We ran r²SCAN on Ba5 Bi1 Ge5 K1 O21 Zn3 (P2₁) (element: O) and found that its E_f(V_O) at the surface is -0.92 eV.
When Bi1 Nb5 O15 (P1̄) (element: O) is calculated with r²SCAN, the E_f(V_O) at the surface is -0.63 eV.
We ran r2SCAN+U on nickel perrhenate (NiRe₂O₈) (P3̄m1) (element: O) and found that its E_f(V_O) at the surface is 3.78 eV.
When KPb2V3O12 (R-3c) (element: O) is calculated with r2SCAN+U, the E_f(V_O) at the surface is 0.55 eV.
We ran r2SCAN+U on cobalt manganite (CoMn₂O₄) (I4₁/amd) and found that its E_f(V_O) at the surface is 3.20 eV.
We ran r2SCAN+U on Ca1 O4 V2 (Fddd) and found that its E_f(V_O) at the surface is 5.39 eV.
We ran r2SCAN+U on gamma-iron(III) oxide-hydroxide (Cmc2₁) (element: O) and found that its E_f(V_O) at the surface is 3.80 eV.
We ran r2SCAN+U on Cu1 La8 Ni3 O16 (C2/m) (element: O) and found that its E_f(V_O) at the surface is 3.34 eV.
We ran r²SCAN on Hf1 O25 Ta9 (P1̄) (element: O) and found that its E_f(V_O) at the surface is -0.07 eV.
We ran r2SCAN+U on Au1 Fe1 O3 (Pnma) (element: O) and found that its E_f(V_O) at the surface is 1.08 eV.
When Ca2FeCrO5 (Pmc21) (element: O) is calculated with r2SCAN+U, the E_f(V_O) at the surface is 3.71 eV.
We ran r2SCAN+U on Be1 O6 V2 (P1̄) (element: O) and found that its E_f(V_O) at the surface is 4.96 eV.
When Ag1 Mo2 O12 P3 (C2) (element: O) is calculated with r2SCAN+U, the E_f(V_O) at the surface is 3.33 eV.
When Ge1 Mn1 O4 (Cmmm) (element: O, face: (1 0 0)) is calculated with r2SCAN+U, the E_f(V_O) at the surface is 0.47 eV.
We ran r2SCAN+U on Fe2 Li2 Mo3 O12 (Pbcn) and found that its E_f(V_O) at the surface is 4.41 eV.
When Sm2Te3O12 (P-3m1) (element: O, face: (0 0 1)) is calculated with r²SCAN, the E_f(V_O) at the surface is 1.45 eV.